Within transition-state theory with Eckart tunneling on ωB97M-V//ωB97X-D3(BJ), the gas-phase ligand-exchange reaction TiHI₃ + SiH₄ → TiH₂I₂ + SiH₃I (remark: not checked against measurements) is found to have a log10 of the rate constant in cm³ molecule⁻¹ s⁻¹ (100 °C, high-pressure limit) of -25.0, a log10 of the rate constant in cm³ molecule⁻¹ s⁻¹ (200 °C, high-pressure limit) of -22.6, a log10 of the rate constant in cm³ molecule⁻¹ s⁻¹ (300 °C, high-pressure limit) of -21.1 and a log10 of the rate constant in cm³ molecule⁻¹ s⁻¹ (400 °C, high-pressure limit) of -20.0.
Within transition-state theory with Eckart tunneling on ωB97M-V//ωB97X-D3(BJ), the gas-phase oxygen transfer Cu(acac) + N2O → CuO(acac) + N2 (acac: acetylacetonate) (remark: this method missed its lab check on rates; needs a change of spin, so may be far slower; a path in another spin may be far faster; a far lower saddle may exist) is found to have a log10 of the rate constant in cm³ molecule⁻¹ s⁻¹ (100 °C, triplet path, high-pressure limit) of -32.0, a log10 of the rate constant in cm³ molecule⁻¹ s⁻¹ (200 °C, triplet path, high-pressure limit) of -28.0, a log10 of the rate constant in cm³ molecule⁻¹ s⁻¹ (300 °C, triplet path, high-pressure limit) of -25.4 and a log10 of the rate constant in cm³ molecule⁻¹ s⁻¹ (400 °C, triplet path, high-pressure limit) of -23.6.
the gas-phase ligand-exchange reaction SiF₄ + SiH(CH₃)₃ → SiHF₃ + SiF(CH₃)₃ was studied in transition-state theory with Eckart tunneling on PBE0-D3(BJ)//ωB97X-D3(BJ) (remark: not checked against measurements), where its log10 of the rate constant in cm³ molecule⁻¹ s⁻¹ (100 °C, high-pressure limit) equals -33.5, its log10 of the rate constant in cm³ molecule⁻¹ s⁻¹ (200 °C, high-pressure limit) equals -29.4, its log10 of the rate constant in cm³ molecule⁻¹ s⁻¹ (300 °C, high-pressure limit) equals -26.7 and its log10 of the rate constant in cm³ molecule⁻¹ s⁻¹ (400 °C, high-pressure limit) equals -24.8.
Within transition-state theory with Eckart tunneling on ωB97M-V//ωB97X-D3(BJ), the gas-phase abstraction Ni(dmap)2 + CH3 → Ni(CH3N(CH3)CH2CH(CH2)O)(dmap) + CH4 (dmap: 1-dimethylamino-2-propoxide) (remark: not checked against measurements) is found to have a log10 of the rate constant in cm³ molecule⁻¹ s⁻¹ (100 °C, high-pressure limit) of -19.7, a log10 of the rate constant in cm³ molecule⁻¹ s⁻¹ (200 °C, high-pressure limit) of -18.5, a log10 of the rate constant in cm³ molecule⁻¹ s⁻¹ (300 °C, high-pressure limit) of -17.6 and a log10 of the rate constant in cm³ molecule⁻¹ s⁻¹ (400 °C, high-pressure limit) of -16.9.